First-principles data

1. monoclinic GaAgSe2O8 (space group #12), ε_[001] = +3.6%, uniaxial: GGA-PBEsol V/N 13.9 Å³ per atom
2. tetragonal Mo5NbTa2 (space group #139): r²SCAN C33 433.4 GPa, C44 84.74 GPa, ν_VRH 0.318, polycrystalline P-wave velocity 5.677 km s⁻¹, polycrystalline shear wave velocity 2.936 km s⁻¹, θ_D from elastic constants 385.2 K
3. Hg2Sn2AsSb3 (space group Cm): GGA-PBEsol density 6.795 g cm⁻³, mean nearest-neighbour (NN) spacing 2.712 angstrom, cell parameter a 12.88 angstrom, lattice constant b 9.014 angstrom, lattice parameter c 9.085 angstrom, lattice parameter β (conventional cell) 90.16 deg
4. BaYb2NiO5 (space group Immm): PBEsol+SOC (remark: 4f levels left out) theoretical bandgap energy 0.00 eV
5. hexagonal ZnSrOTe (space group #186): GGA-PBEsol V/N 22.9 Å³ per atom
6. hexagonal ZnCdMgSe3 (space group #186), P = 1.5 GPa: HSE V/N 25.4 Å³ per atom
7. orthorhombic Pb6S2SeTe3 (space group #47): r2SCAN+rVV10 V/N 30.9 Å³ per atom
8. trigonal RuCrW2N4 (space group #156): r²SCAN V/N 9.6 Å³ per atom
9. orthorhombic AlAg2BaSe4 (space group #23): PET-OMat-S (machine-learned potential) formation energy per atom -0.86 eV per atom
10. tetragonal SnAu2MgS4 (space group #111): SevenNet-l3i5 (machine-learned potential) frequency of the lowest Γ-point optical mode (negative values denote imaginary frequencies) -45.33 cm-1
11. CO2 (space group Pa-3), at 1 GPa: r2SCAN+D3(BJ) frequency of the lowest Γ-point optical mode (negative values denote imaginary frequencies) 88.48 cm-1
12. orthorhombic Nb6ZrC2N5 (space group #44): r²SCAN formation energy per atom -1.11 eV per atom
13. rhombohedral GaIn6P2Sb5 (space group #160): MACE-MPA-0 (machine-learned potential) (remark: without LO-TO splitting) maximum zone-center phonon frequency (no LO-TO splitting) 297 cm-1
14. hexagonal ZnGdSi (space group #187): HSE formation energy per atom -0.65 eV per atom
15. rhombohedral Ga4NiCo2Y (space group #166): HSE theoretical bandgap energy 0.00 eV
16. trigonal Zr2HfSe6 (space group #164): LDA (remark: doubtful: it relaxed to a cell whose proportions differ from the given one's by over 8%) density of states within about 0.2 eV of the Fermi energy 0.330 states/eV per atom